First-principles data

[LAK + a Boltzmann-Landauer line model] polycrystalline bcc Mo interconnect line with no liner, trench twice as deep as wide, 295 K, diffuse (p = 0) walls, grain length equal to conductor width (remark: not checked against measurements; some of the line model's inputs missed their lab checks; the grain boundaries' resistance may not be converged): resistance per length (8 nm wide trench) = 1960 Ω/μm, resistance per length (10 nm wide trench) = 1070 Ω/μm, resistance per length (15 nm wide trench) = 363 Ω/μm, resistance per length (20 nm wide trench) = 173 Ω/μm, resistance per length (50 nm wide trench) = 18.6 Ω/μm
[HSE06 on r²SCAN geometries] 4H polytype of SiC (P6₃mc) in which aluminum occupies 1.56% of the silicon sites (7.6×10²⁰ dopants per cm³), periodically repeated neutral dopants, h site coordinated by 4 C, r2SCAN lattice constants of the pristine host, site symmetry 3m, no SOC (remark: not checked against measurements; another form is close in energy, and other methods may prefer it): Fermi level below the valence band edge = 0.131 eV, Fermi level below the conduction band edge = 3.198 eV
[r²SCAN on HSE06 geometries] monoclinic ZrO2 (space group P21/c), Cl on O's site next to a vacancy of O, charge -2, spin 1/2, on the O site with 4 Zr at a mean 2.21 Å and the O site with 3 Zr at a mean 2.09 Å, about C1 symmetry, nucleus: Zr with 5 O at 2.13 to 2.45 Å and 1 Cl at 2.41 Å, 3.19 Å from the atom with the most spin (remark: hardly checked against measurements for such a metal; the orbital term is left out, and may be large; the isotropic part lacks core polarization; in a test radical the isotropic part was over 25% off the all-electron value): axial ⁹¹Zr hyperfine coupling b (A∥ = a + 2b) = 5.60 MHz
[r²SCAN ΔSCF] diamond cubic Si (space group Fd-3m), Te on Si's site next to interstitial O, charge 0, atom: Te with 4 Si at 2.60 to 2.69 Å and 1 O at 3.05 Å, part of the defect (remark: such values missed their lab check, which had only other elements; one k-point can split like atoms by about 0.3 eV; less sure, as charge may have moved towards the hole): core-level Te 3d binding-energy shift (relative to Te on Si's site at charge +2) = -1.35 eV, final-state (screening) part of the Te 3d shift (relative to Te on Si's site at charge +2) = -0.14 eV
[rev-vdW-DF2] W(CH3)6 adsorbed on Si-terminated tetragonal WSi2(112): longest W-C bond length within the adsorbate = 2.19 Å
[r²SCAN+rVV10] unsupported 6-cation-layer (100) slab cleaved from ferroelectric o-Hf0.5Zr0.5O2 (Pca21), Ps along c, interleaved Hf and Zr atomic layers, double-sided H2O adsorption, 4 per side per 26 Å² cell (remark: this method missed its lab check): surface energy (mean of both faces, relative to the crystal and free H2O at 0 K) = -1.1 J/m², energy change from the bare film (per H2O taken up, negative if favorable) = -1.176 eV
[transition-state theory on PBEsol with r²SCAN+rVV10's prefactor] isolated W adatom on Cu(100) whose top layer contains Al at a fraction of 1/4 (remark: not checked against measurements; the adatom is metastable, as it's lower once it enters or rearranges the surface; functionals disagree on its spin; the added element's arrangement is assumed): rate per path of hopping in the easiest direction (25 °C) = 9.1e-05 s⁻¹, rate per path of hopping in the easiest direction (100 °C) = 0.18 s⁻¹, rate per path of hopping in the easiest direction (250 °C) = 1100 s⁻¹, rate per path of hopping in the easiest direction (400 °C) = 130000 s⁻¹
[r²SCAN+rVV10] a-Si3N4 with 4.3 NH2/nm² and 4.3 NH/nm², reaction Mo(CO)6 → Mo(CO)5* + CO at a full inhibitor layer of pivalic acid (bound by tBuCOOH + NH2* → C5H9O2* + NH3; 3.4 per nm²), less one molecule per cell,, slab cell with a surface area of 1.16 nm² (remark: not checked against measurements; its edge-sharing tetrahedra may be unusually reactive; one patch of a glass that a learned potential made; the slab has a lower form): transition-state energy (relative to the separated reactants) = 1.16 eV, activation barrier (from the adsorbed state) = 1.74 eV, shift of the transition-state energy by the inhibitor (inhibited less uninhibited surface, each at its best site) = 0.62 eV, reaction energy (from the separated reactants to the adsorbed products) = 0.43 eV, reaction energy (from the separated reactants to the separated products) = 0.44 eV
[r²SCAN+rVV10] fluorine-terminated (0001) surface of α-quartz SiO2 (9.7 F atoms per nm²), etch step (*O)2SiF2 + CF4(g) → (*O)SiF3 + *OCF3 (CF4 breaking the Si-O back bond), 1.44 nm² slab model: Si-F distance at the transition state (a bond that the reaction forms) = 1.67 Å, O-C distance at the transition state (a bond that the reaction forms) = 2.37 Å, F-C distance at the transition state (a bond that the reaction breaks) = 2.49 Å, Si-O distance at the transition state (a bond that the reaction breaks) = 1.75 Å
[LDA on r²SCAN+rVV10 geometries] Be-doped 180° (010) domain wall (Be on the Hf site) in the polar orthorhombic Pca2_1 phase of Hf0.5Zr0.5O2, Pbca-type DW (tetragonal-mode reversal, no polar-layer shift), alternating (001) cation planes, charge state -2, defect site (0, 0, 0) of the nonpolar parent, 53 Å² of DW per defect (remark: not checked against measurements; the two domains differ here, though by symmetry they shouldn't; uncorrected for its images' field, which can attract the wall): binding energy to the wall (positive if they attract) = -0.018 eV, size of its energy difference between the two domains = 0.027 eV
[r²SCAN-D4 on a saddle from the learned potential OrbMol-v2] gas-phase oxidative-addition pathway from CuCl + CH3OH to CuH(CH3O)Cl (remark: not checked against measurements; DFT didn't confirm this saddle): transition-state electronic energy relative to the separated reactants (singlet path) = 39.4 kJ/mol
[a collision-limit estimate on PBE0-D3(BJ)] gas-phase reaction MnI → Mn + I (remark: not checked against measurements): log10 of an upper bound on the high-pressure rate constant in s⁻¹ (200 °C) = -12.8, log10 of an upper bound on the high-pressure rate constant in s⁻¹ (300 °C) = -8.1, log10 of an upper bound on the high-pressure rate constant in s⁻¹ (400 °C) = -4.9
[r²SCAN+rVV10] polar orthorhombic (Pca21) HfO2 with La on 6.25% of the cation sites and compensating vacancies on 1.56% of the O sites, (111) film at -3% biaxial strain, one quasi-random Hf30La2O63 cell, single domain, axis 1 the long one and 3 along the polarization as counted from fluorite (remark: not checked against measurements): elastic constant C44 = 90 GPa, elastic constant C55 = 84 GPa, elastic constant C66 = 121 GPa
[scalar-relativistic r²SCAN] isolated Sc⁰–Sc⁰ atom pair, lowest-energy electronic solution found, vs. two non-interacting atoms (remark: not checked against measurements): interaction energy (0.2 Å apart) = 8483.4 eV, interaction energy (0.25 Å apart) = 5375.2 eV, interaction energy (0.3 Å apart) = 3531.5 eV, interaction energy (0.35 Å apart) = 2408.8 eV, interaction energy (0.4 Å apart) = 1686.9 eV, interaction energy (0.45 Å apart) = 1216.4 eV
[ωB97M-V//r²SCAN+rVV10] SiCl4 on AlN(0001) where each top Al atom carries either OH (three in four) or H2O (one in four), intact molecule, surface coverage 1.00 nm^-2 (remark: not checked against measurements; partly dissociated, with a bond stretched by over 18%; the slab has an unscreened polarization field; the surface is metastable, as it has a lower form; a bond of the surface opens): adsorption energy (negative if bound) = -0.51 eV
[rev-vdW-DF2] H adsorbed on the Si-terminated (112) surface of tetragonal MoSi2 with 14.5 preadsorbed O atoms per nm², lateral cell area: 1.24 nm² (remark: the surface itself rearranges; the layer has a lower arrangement that the search missed; may include a further rebuilding of the surface): shortest bond from adsorbate H to surface Si = 1.57 Å, shortest bond from adsorbate H to surface Mo = 1.89 Å